DFT results

| Formula | Space group | System | Theory | Result |
|---|---|---|---|---|
| (100) BaTeS2 surface | P-421m, No. 113 | 7.2 Å slab | HSE06@PBE | calculated band-gap energy 2.35 eV |
| Si5C | Imm2, No. 44 | - | DFT-PBEsol | volume per atom 16.3 Å^3/atom |
| CrFe2Al | Fm-3m, No. 225 | neutral vacant Cr site, relative to the pure elements, supercell of 32 atoms | PET-OMat-S (machine-learned potential) | E_f 1.95 eV |
| (11-20) AlBAs2 surface | R3m, No. 160 | 3.7 Å slab | DFT-r2SCAN | calculated min. direct gap 1.798 eV |